Simulation summary

We ran GGA-PBE on BaOs₂Si₂ (#139) and found that its E_f is -0.39 eV/atom.